Computed values

When WPo<sub>3</sub>Se<sub>8</sub> (R-3m) is calculated with rev-vdW-DF2 (remark: doubtful: the average over energy may be far from the value at the Fermi level itself, and can even change the other way), the DOS near E<sub>F</sub> (about ±0.4 eV) is 0.391 states/eV per atom. When In<sub>5</sub>GaAlAs<sub>7</sub> (R3m) is calculated with GGA-PBEsol, the DOS near E<sub>F</sub> (about ±0.4 eV) is 0.474 states/eV per atom.